Simulation summary

Compound	Space group	Case	Theory	Remark	Result	expt.
indium aluminum phosphide In2AlP3	Imm2	(010) face, slab thickness = 12.2 Å	RPBE	-	ionization potential 5.23 eV	-
Nb-Ru-Al compound NbRu3Al2	Cmmm	-	PBE	-	density of electronic states g(E) within roughly 0.2 eV on either side of the Fermi level 0.355 states/eV per atom	-
Cu3Si	I4/mmm	-	revPBE	doubtful: it includes the strain energy of another functional's geometry	formation energy per atom 0.00 eV/atom	Cu3Si (phase not stated): formation enthalpy = -13.6 kJ/mol
HfZrS4	P2/m	sheet, 3 layers	PBE+D3(BJ)	-	cleavage energy E_cl 0.42 J/m2	-
AlTaO4	C2/m	-	HSE06	-	calculated energy band gap 5.76 eV	-
Nb2RuWO8	P-1	-	rSCAN	doubtful: it includes the strain energy of another functional's geometry	formation energy per atom -2.04 eV/atom	-
inverse spinel Ga2MgO4	Imma	neutral O vacancy (next to 3 Ga and 1 Mg), 28 atoms per supercell, pure elements as reference	optB86b-vdW	doubtful: it includes the strain energy of another functional's geometry	formation energy 5.20 eV	-
cubic Ag2O	-	(111) face, slab thickness = 5.4 Å	BLYP	-	ionization potential 5.12 eV	-